[DFT-r2SCAN] Pt8Zn4SiGe3 (space group Cm): average bond length from Si to its 6 closest atoms = 2.433 Å, average bond length from Ge to its 6 closest atoms = 2.523 Å
[DFT-HSE06] ZrNbGe2Sb2 (space group P4mm), neutral C interstitial, 24-atom cell: density of states N(E) averaged over approximately E_F ± 0.4 eV = 0.265 states/eV per atom
[rVV10] Ag₂TeI₆ (space group No. 162) (remark: without LO-TO splitting): highest phonon wavenumber at q = 0 (without LO–TO splitting) = 134 cm^-1
[AM05] Rb₄PtAs₂(112̄0) slab (space group No. 166), 14.5 Å slab: workfunction = 1.6 eV
[TM] cadmium telluride, Zr on the Cd site (Zr_{Cd}), 1 in every 16 substituted (remark: doubtful: it includes the strain energy of another functional's geometry): substitution energy E_sub = 1.0 eV
[DFT-HSE06] IrRhZnSi(110) slab (space group No. 216), 6.3 Å slab (remark: doubtful: it includes the strain energy of another functional's geometry): surface energy σ = 1.5 J/m^2
[DFT-PBEsol] Ga₆P₅Sb (space group No. 8): longitudinal sound velocity v_l (polycrystalline) = 5.471 km/s, polycrystalline shear wave velocity = 3.229 km/s, Θ_D (elastic) = 383.5 K
[DFT-PBEsol] Cr2Co (space group I4/mmm): a = 2.418 Å, c = 11.04 Å